Sn5SiGe6 in P31m, neutral Sn vacancy (V_Sn) (site 2 of 2), 36-atom cell
functional: PBEsol
computed energy gap between occupied and unoccupied states: 0.000 eV

SnSi3 in P-4m2, As-for-Si substitution (As_Si) (next to 2 Si and 2 Sn), 1 in 24
functional: PBE
computed energy gap between occupied and unoccupied states: 0.000 eV

Ge6Si in Cm, B substituting for Si (site 2 of 2), 1 in 6
functional: PBE
computed energy gap between occupied and unoccupied states: 0.000 eV

Sn4Ge7Si in P3m1, neutral Sn vacancy (V_Sn) (site 3 of 4), 36-atom cell
functional: PBEsol
computed energy gap between occupied and unoccupied states: 0.000 eV

Ba5SrO6 in C2/m, K-for-Ba substitution (K_Ba) (site 1 of 3), 1 in 10
functional: HSE06
computed energy gap between occupied and unoccupied states: 0.000 eV

HfZr3Si4S4 in I4mm
functional: HSEsol
computed energy gap between occupied and unoccupied states: 0.000 eV

Al2TaNbO8 in Cm, neutral Al vacancy (V_Al) (site 1 of 2), 36-atom cell
functional: PBEsol
computed energy gap between occupied and unoccupied states: 0.027 eV

zinc-blende SiGe in F-43m, neutral Ge vacancy, 54-atom cell
functional: PBE
computed energy gap between occupied and unoccupied states: 0.000 eV

CdHg2ZnTe4 in I-4
functional: PBEsol
computed energy gap between occupied and unoccupied states: 0.000 eV

Mo2S3Se in P21/m, P-for-S substitution (P_S) (site 3 of 3), 8.33% P
functional: r2SCAN+D3(BJ)
computed energy gap between occupied and unoccupied states: 0.000 eV

YSc2N3 in C2/m, O-for-N substitution (O_N) (site 3 of 4), 1 in 12
functional: PBE
computed energy gap between occupied and unoccupied states: 0.000 eV

Al2NP in R3m
functional: PBE
computed energy gap between occupied and unoccupied states: 0.000 eV
computed largest gap near EF: 0.331 eV

InGa3TeSe3 in P3m1, As-for-Te substitution (As_Te), 1 in 4
functional: PBE+D3(BJ)
remark: doubtful: the moment doesn't fit the electron count, so bands are partly filled on this k-mesh
computed energy gap between occupied and unoccupied states: 0.000 eV

NiCu2 in Fm-3m, Co-for-Ni substitution (Co_Ni), 1 in 8
functional: LDA
computed energy gap between occupied and unoccupied states: 0.000 eV

Li2IrReO6 in R3
functional: PBEsol
computed energy gap between occupied and unoccupied states: 0.106 eV

Li2AgAl3O6 in C2/m, neutral Li-on-Al antisite (Li_Al) (site 1 of 2), 36-atom cell
functional: PBE+D3
computed energy gap between occupied and unoccupied states: 0.000 eV